| formula | system | theory | remark | result |
|---|---|---|---|---|
| V_O–N complex near the Al₂O₃/GaN(0001) interface | depth 1.1 Å in a-Al₂O₃ from interface 2 with the N face (000-1) of GaN | HSE06 hybrid DFT | one site in one model; this method missed its lab check | isotropic N-14 hyperfine coupling constant of the atom with the largest spin density, charge state 0 26.5 MHz |
| GaP | complex of nitrogen incorporated on the phosphorus sublattice and a gallium monovacancy, charge -1, spin 1, about C3v symmetry, nucleus: Ga with 4 P at 2.36 to 2.37 Å, 4.64 Å from the atom with the most spin, mean of 3 alike | HSE06 hybrid DFT | the isotropic part lacks core polarization | ⁶⁹Ga isotropic hyperfine coupling -4.81 MHz; ⁶⁹Ga anisotropic hyperfine parameter b (A∥ = a + 2b) -0.13 MHz |